Computed values

Task: estimate the AM05 result for Hf5 S3 Zr1 (R3) (remark: doubtful: it includes the strain energy of another functional's geometry).
Answer: energy of mixing from Zr2S and Hf2S in the P-3m1 structure 1.259 meV/atom